ordered In<sub>0.5</sub>Ga<sub>0.5</sub>S<sub>0.5</sub>Te<sub>0.5</sub> (Pmn2<sub>1</sub>) by DFT-PBEsol → m<sub>e</sub>* 0.24 mₑ
Ta<sub>2</sub>W<sub>2</sub>Ag (I4/mmm) by DFT (LDA) (remark: doubtful: it includes the strain energy of another functional's geometry) → formation energy 0.24 eV atom⁻¹
Ti<sub>3</sub>Nb<sub>3</sub>Al<sub>2</sub>C<sub>4</sub> (P3m1) by DFT-PBEsol → formation energy -0.76 eV atom⁻¹
In<sub>4</sub>AuSb<sub>5</sub> (R3m) by HISS → average volume per atom 33.2 Å3/atom
SrBa3S4 (R-3m) by DFT-r2SCAN → ρ 4.110 g/cm3, average nearest-neighbour interatomic distance 3.152 angstrom, lattice parameter a 4.473 angstrom, c 43.93 angstrom, ⟨d⟩ from the Ba site to its 6 NNs 3.194 angstrom
Sr<sub>2</sub>Ag<sub>2</sub>AsPO<sub>8</sub> (Amm2) by WC → m<sub>e</sub>* 0.38 mₑ
Mg<sub>3</sub>N<sub>2</sub> (P6<sub>3</sub>/mmc), ε<sub>biax</sub> = +1% in the (0001) plane by DFT-HSE06 → calculated direct band gap 2.495 eV; vs observed: unstrained Mg3N2 (anti-bixbyite, Ia-3): band gap = 2.8 eV
CaY<sub>2</sub>SnC (P4/mmm) by DFT-PBEsol → formation energy -0.62 eV atom⁻¹
ordered ZnS<sub>0.25</sub>Se<sub>0.5</sub>Te<sub>0.25</sub> (I-42m) by PET-OMAD-S (machine-learned potential) → lowest Γ-point phonon frequency excluding acoustic modes (imaginary reported as negative) 63.05 cm^-1
ZrPd<sub>2</sub>Au (I4/mmm) by EAM (force field) → polycrystalline shear modulus in the Voigt-Reuss-Hill approximation 24.46 GPa, Young's modulus (Voigt–Reuss–Hill average) 69.73 GPa, elastic constant C<sub>11</sub> 165.4 GPa, elastic constant C<sub>12</sub> 149.5 GPa, elastic constant C<sub>13</sub> 149.6 GPa, elastic constant C<sub>33</sub> 171.2 GPa
ordered In<sub>0.25</sub>Al<sub>0.75</sub>N (P3m1) by MACE-MPA-0 (machine-learned potential) → average volume per atom 11.9 Å3/atom
CV2 (P-3m1) by HSE12 → lowest Γ-point phonon frequency excluding acoustic modes (imaginary reported as negative) 193.2 cm^-1
CuPSe (Pmn2<sub>1</sub>) by DFT-r2SCAN → formation energy -0.03 eV atom⁻¹
LuTaSe4 (P2/c), -3% uniaxial strain along [010] by TASK → calculated direct band gap 1.333 eV
Na<sub>2</sub>TeSOF<sub>4</sub> (Cm) by WC (remark: doubtful: it includes the strain energy of another functional's geometry) → formation energy -1.79 eV atom⁻¹
Mg<sub>7</sub>Se<sub>2</sub>Te<sub>5</sub> (R3m), +1.8% shear deformation between [11-20] and [0001] by DFT-HSE06 → average nearest-neighbour interatomic distance 2.697 angstrom, minimum first-shell distance around Mg 2.576 angstrom, d<sub>max</sub> from Mg to its first coordination shell 2.795 angstrom